Calculated properties

## C11H12O6 (space group P-1, triclinic)
r2SCAN + SOC results
spin-splitting energy ΔE (VB): 0.00 meV
spin-splitting parameter α of the valence band: 0.00 eV Å
spin-splitting energy ΔE (CB): 0.00 meV
conduction-band spin-splitting constant α: 0.00 eV Å

## CsAg4Mn3Cl12 (space group R32)
r2SCAN+U+rVV10 results
plasma energy: 0.60 eV
r.m.s. Fermi speed: 0.86 ×10⁵ m/s
bulk resistivity × electron mean free path: 125 ×10⁻¹⁶ Ω m²
minimum plasma frequency: 0.54 eV
largest principal value of ωp: 0.72 eV
product of bulk resistivity and mean free path (ρ0λ) along the optimal axis: 99.2 ×10⁻¹⁶ Ω m²

## Sr2RuTaO6 (space group C2/m)
DFT-r2SCAN results
plasma energy: 1.71 eV
r.m.s. Fermi speed: 2.29 ×10⁵ m/s
bulk resistivity × electron mean free path: 41.1 ×10⁻¹⁶ Ω m²
minimum plasma frequency: 1.59 eV
largest principal value of ωp: 1.82 eV
product of bulk resistivity and mean free path (ρ0λ) along the optimal axis: 35.9 ×10⁻¹⁶ Ω m²

## NaCa2SbO (space group P4/mmm, tetragonal)
DFT-r2SCAN results
mh* (ab plane): 0.52 mₑ
hole eff. mass (c direction): 0.14 mₑ

## FrCoVF6 (space group C2/m, monoclinic)
r2SCAN+U shifted to the HSE06 gap results
static refractive index n(0): 1.54
ε∞: 2.38
real refractive index (589 nm): 1.56
Δn(λ → ∞): 0.029
refractive-index anisotropy at 589 nm: 0.030
νd: 59

## FrSm2CuS4 (space group Cmcm)
r2SCAN+rVV10 results
ΔHf: -1.9 eV/atom

## Ba3Sr4Ca5 (space group P-1, triclinic)
DFT-r2SCAN results
second-order elastic constant C24: 0.5 GPa
second-order elastic constant C25: -1.0 GPa
second-order elastic constant C26: -1.2 GPa
second-order elastic constant C34: -1.0 GPa
second-order elastic constant C35: 0.2 GPa
second-order elastic constant C36: 0.5 GPa

## EuCrO4(OH) (space group P21/c)
DFT-r2SCAN results
average Bader volume of Eu: 14.7 Å^3
average Bader volume of Cr: 7.1 Å^3
average Bader volume of O: 15.1 Å^3
average Bader volume of H: 2.6 Å^3

## CaAl (space group Cmcm, orthorhombic)
DFT-r2SCAN results
plasma energy: 3.91 eV
r.m.s. Fermi speed: 5.00 ×10⁵ m/s
bulk resistivity × electron mean free path: 17.4 ×10⁻¹⁶ Ω m²
minimum plasma frequency: 3.06 eV
largest principal value of ωp: 4.35 eV
product of bulk resistivity and mean free path (ρ0λ) along the optimal axis: 14.7 ×10⁻¹⁶ Ω m²

## Cs4Pa3UO12 (space group Im-3m, cubic)
DFT-r2SCAN results
average Bader volume of Cs: 27.9 Å^3
average Bader volume of Pa: 15.8 Å^3
average Bader volume of U: 15.6 Å^3
average Bader volume of O: 14.2 Å^3

## CuHPO3·2H2O (space group P21/c, monoclinic)
r2SCAN+rVV10 results
electron effective mass along c: 7.8 mₑ

## C4H4Li2O6 (space group C2221, orthorhombic)
r2SCAN+rVV10 results
ΔHf: -1.2 eV/atom